clean rhodium (111) surface, ordered monolayer of the thiol C2H6S (R-SH → RS* + ½ H2, R = ethyl), Γ = 5.36 molecules nm⁻², 1/cell by BEEF-vdW on rev-vdW-DF2 geometries (remark: this kind of calculation missed its lab check; such changes were mostly too negative) -> Φ<sub>coated</sub> − Φ<sub>uncoated</sub> -1.65 eV
Si(111), with one OH on each top Si atom, ordered monolayer of the silanetriol C18H40O3Si (O-H* + R-Si(OH)3 → O-Si(OH)2R* + H2O, R = octadecyl), Γ = 3.91 molecules nm⁻², 2/cell by optB88-vdW on rev-vdW-DF2 geometries (remark: this kind of calculation missed its lab check; such changes were mostly too negative; the silanes aren't cross-linked) -> vacuum level shift ΔE<sub>vac</sub> on coating, excluding band bending 0.17 eV
bare Ni(111), ordered monolayer of the phosphonic acid C7H9O3P (R-PO(OH)2 → RPO3H* + ½ H2, R = benzyl), 3.85 molecules per nm², 2 per cell by BEEF-vdW on rev-vdW-DF2 geometries (remark: this kind of calculation missed its lab check; such changes were mostly too negative) -> Φ<sub>coated</sub> − Φ<sub>uncoated</sub> -1.64 eV
bare Pt(111), ordered monolayer of the phosphonic acid C11H25O3P (R-PO(OH)2 → RPO3H* + ½ H2, R = undecyl), 3.75 molecules per nm², 1 per cell by rev-vdW-DF2 (remark: this kind of calculation missed its lab check; such changes were mostly too negative) -> Φ<sub>coated</sub> − Φ<sub>uncoated</sub> -1.71 eV
unpassivated (0001) face of hexagonal La<sub>2</sub>O<sub>3</sub>, ordered monolayer of the thiol C10H5F17S (R-SH → RS* + H*, R = 1H,1H,2H,2H-perfluorodecyl, H* on a surface anion), Γ = 2.99 molecules nm⁻², 2/cell by rev-vdW-DF2 (remark: this kind of calculation missed its lab check; such changes were mostly too negative; includes a rearrangement of the surface) -> vacuum level shift ΔE<sub>vac</sub> on coating, excluding band bending 1.16 eV
bare tetragonal SrTiO3(001), TiO2-ended, ordered monolayer of the phosphonic acid C8H19O3P (R-PO(OH)2 → RPO3H* + H*, R = octyl, H* on a surface anion), Γ = 3.3 molecules nm⁻², 1/cell by BEEF-vdW on rev-vdW-DF2 geometries (remark: this kind of calculation missed its lab check; such changes were mostly too negative) -> vacuum level shift ΔE<sub>vac</sub> on coating, excluding band bending -0.85 eV
rutile SnO<sub>2</sub>, clean (110) surface, ordered monolayer of the amine C12H27N (R-NH2 → RNH2*, R = dodecyl), Γ = 2.33 molecules nm⁻², 1/cell by r2SCAN+rVV10 on rev-vdW-DF2 geometries (remark: this kind of calculation missed its lab check; sensitive to the slab's thickness; such changes were mostly too negative) -> vacuum level shift ΔE<sub>vac</sub> on coating, excluding band bending -2.28 eV
clean silver (111) surface, ordered monolayer of the sulfonic acid C10H5F17O3S (R-SO3H → RSO3* + ½ H2, R = 1H,1H,2H,2H-perfluorodecyl), Γ = 3.47 molecules nm⁻², 1/cell by BEEF-vdW on rev-vdW-DF2 geometries (remark: this kind of calculation missed its lab check; such changes were mostly too negative) -> Φ<sub>coated</sub> − Φ<sub>uncoated</sub> 1.20 eV
uncovered (10-10) surface of hexagonal wurtzite-type ZnO, ordered monolayer of the sulfonic acid C6H6O3S (R-SO3H → RSO3* + H*, R = phenyl, H* on a surface anion), Γ = 2.39 molecules nm⁻², 2/cell by optB88-vdW on rev-vdW-DF2 geometries (remark: this kind of calculation missed its lab check; such changes were mostly too negative) -> vacuum level shift ΔE<sub>vac</sub> on coating, excluding band bending -0.68 eV
clean cobalt (0001) surface, ordered monolayer of the phosphonic acid C12H11O3P (R-PO(OH)2 → RPO3H* + ½ H2, R = biphenyl-4-yl), Γ = 3.17 molecules nm⁻², 1/cell by BEEF-vdW on rev-vdW-DF2 geometries (remark: this kind of calculation missed its lab check; such changes were mostly too negative) -> Φ<sub>coated</sub> − Φ<sub>uncoated</sub> -1.43 eV
clean tungsten (110) surface, ordered monolayer of the thiol C18H38S (R-SH → RS* + ½ H2, R = octadecyl), Γ = 3.54 molecules nm⁻², 1/cell by r2SCAN+rVV10 on rev-vdW-DF2 geometries (remark: this kind of calculation missed its lab check; such changes were mostly too negative) -> Φ<sub>coated</sub> − Φ<sub>uncoated</sub> -2.24 eV
bare β-Mo<sub>2</sub>N(001), ordered monolayer of the amine C18H39N (R-NH2 → RNH2*, R = octadecyl), Γ = 3.69 molecules nm⁻², 2/cell by r2SCAN+rVV10 on rev-vdW-DF2 geometries (remark: this kind of calculation missed its lab check; r2SCAN+rVV10's magnetism here may be an artefact; such changes were mostly too negative) -> Φ<sub>coated</sub> − Φ<sub>uncoated</sub> -2.06 eV
clean (101) facet of anatase-phase TiO<sub>2</sub>, ordered monolayer of C6H6O (R-OH → RO* + H*, R = phenyl, H* on a surface anion), Γ = 5.17 molecules nm⁻², 2/cell by optB88-vdW on rev-vdW-DF2 geometries (remark: this kind of calculation missed its lab check; such changes were mostly too negative) -> vacuum level shift ΔE<sub>vac</sub> on coating, excluding band bending -1.68 eV
bare α-Al2O3(1-102), ordered monolayer of the phosphonic acid C4H11O3P (R-PO(OH)2 → RPO3H* + H*, R = butyl, H* on a surface anion), 2.74 molecules per nm², 2 per cell by optB88-vdW on rev-vdW-DF2 geometries (remark: this kind of calculation missed its lab check; such changes were mostly too negative; protons moved, so the layer isn't quite the equation's product) -> vacuum level shift ΔE<sub>vac</sub> on coating, excluding band bending -0.51 eV
clean aluminum (111) surface, ordered monolayer of the carboxylic acid C8H8O2 (R-COOH → RCOO* + ½ H2, R = benzyl), Γ = 4.84 molecules nm⁻², 2/cell by r2SCAN+rVV10 on rev-vdW-DF2 geometries (remark: this kind of calculation missed its lab check; such changes were mostly too negative; a thicker slab binds a little more weakly) -> Φ<sub>coated</sub> − Φ<sub>uncoated</sub> -1.60 eV
bare Au(111), ordered monolayer of the amine C12H27N (R-NH2 → RNH2*, R = dodecyl), 5.49 molecules per nm², 2 per cell by r2SCAN+rVV10 on rev-vdW-DF2 geometries (remark: this kind of calculation missed its lab check; such changes were mostly too negative; without the herringbone reconstruction; not every molecule is bonded to the surface) -> Φ<sub>coated</sub> − Φ<sub>uncoated</sub> -2.11 eV
clean ruthenium (0001) surface, ordered monolayer of the amine C18H39N (R-NH2 → RNH2*, R = octadecyl), Γ = 3.97 molecules nm⁻², 1/cell by optB88-vdW on rev-vdW-DF2 geometries (remark: this kind of calculation missed its lab check; such changes were mostly too negative; noisy by about 0.05 eV) -> Φ<sub>coated</sub> − Φ<sub>uncoated</sub> -2.76 eV
bare GaN(10-10), ordered monolayer of the thiol C11H22S (R-SH → RS* + H*, R = undec-10-enyl, H* on a surface anion), 2.43 molecules per nm², 2 per cell by BEEF-vdW on rev-vdW-DF2 geometries (remark: this kind of calculation missed its lab check; such changes were mostly too negative) -> vacuum level shift ΔE<sub>vac</sub> on coating, excluding band bending -0.60 eV
clean titanium (0001) surface, ordered monolayer of the phosphonic acid C8H19O3P (R-PO(OH)2 → RPO3H* + ½ H2, R = octyl), Γ = 3.85 molecules nm⁻², 2/cell by r2SCAN+rVV10 on rev-vdW-DF2 geometries (remark: this kind of calculation missed its lab check; r2SCAN+rVV10's magnetism here may be an artefact; such changes were mostly too negative; a packing with broken molecules is lower, so the layer may not last; without spin, though the layer may be magnetic) -> Φ<sub>coated</sub> − Φ<sub>uncoated</sub> -2.33 eV
rutile GeO<sub>2</sub>, clean (110) surface, ordered monolayer of the thiol C4H10S (R-SH → RS* + H*, R = butyl, H* on a surface anion), Γ = 4.2 molecules nm⁻², 3/cell by rev-vdW-DF2 (remark: this kind of calculation missed its lab check; sensitive to the slab's thickness; such changes were mostly too negative; not every molecule is bonded to the surface; protons moved, so the layer isn't quite the equation's product) -> vacuum level shift ΔE<sub>vac</sub> on coating, excluding band bending -1.63 eV
α-quartz SiO2(10-10) with 7.6 vicinal silanols per nm², ordered monolayer of the silanetriol C4H12O3Si (O-H* + R-Si(OH)3 → O-Si(OH)2R* + H2O, R = butyl), Γ = 3.82 molecules nm⁻², 1/cell by optB88-vdW on rev-vdW-DF2 geometries (remark: this kind of calculation missed its lab check; such changes were mostly too negative; the silanes aren't cross-linked) -> vacuum level shift ΔE<sub>vac</sub> on coating, excluding band bending -0.31 eV
clean RuO<sub>2</sub>(110), ordered monolayer of the sulfonic acid C12H26O3S (R-SO3H → RSO3* + H*, R = dodecyl, H* on a surface anion), Γ = 2.55 molecules nm⁻², 1/cell by rev-vdW-DF2 (remark: this kind of calculation missed its lab check; r2SCAN+rVV10's magnetism here may be an artefact; such changes were mostly too negative; without spin, though the layer may be magnetic) -> Φ<sub>coated</sub> − Φ<sub>uncoated</sub> -1.12 eV
clean copper (100) surface, ordered monolayer of the phosphonic acid C11H23O3P (R-PO(OH)2 → RPO3H* + ½ H2, R = undec-10-enyl), Γ = 3.94 molecules nm⁻², 1/cell by rev-vdW-DF2 (remark: this kind of calculation missed its lab check; such changes were mostly too negative) -> Φ<sub>coated</sub> − Φ<sub>uncoated</sub> -1.10 eV
clean monoclinic ZrO<sub>2</sub>(001), ordered monolayer of the amine C4H11N (R-NH2 → RNH2*, R = butyl), Γ = 3.73 molecules nm⁻², 1/cell by BEEF-vdW on rev-vdW-DF2 geometries (remark: this kind of calculation missed its lab check; such changes were mostly too negative; the surface may rebuild to a lower form) -> vacuum level shift ΔE<sub>vac</sub> on coating, excluding band bending -2.34 eV
clean iridium (111) surface, ordered monolayer of the thiol C2H6S (R-SH → RS* + ½ H2, R = ethyl), Γ = 3.93 molecules nm⁻², 1/cell by BEEF-vdW on rev-vdW-DF2 geometries (remark: this kind of calculation missed its lab check; such changes were mostly too negative) -> Φ<sub>coated</sub> − Φ<sub>uncoated</sub> -1.82 eV
clean MgO(100), ordered monolayer of the carboxylic acid C9H18O2 (R-COOH → RCOO* + H*, R = octyl, H* on a surface anion), Γ = 3.25 molecules nm⁻², 2/cell by rev-vdW-DF2 (remark: this kind of calculation missed its lab check; such changes were mostly too negative) -> vacuum level shift ΔE<sub>vac</sub> on coating, excluding band bending 0.69 eV
bare RuAl(110), ordered monolayer of the alkyne C20H38 (R-C≡CH → RCC* + ½ H2, R = octadecyl), 3.99 molecules per nm², 1 per cell by rev-vdW-DF2 (remark: this kind of calculation missed its lab check; r2SCAN+rVV10's magnetism here may be an artefact; such changes were mostly too negative) -> Φ<sub>coated</sub> − Φ<sub>uncoated</sub> -0.73 eV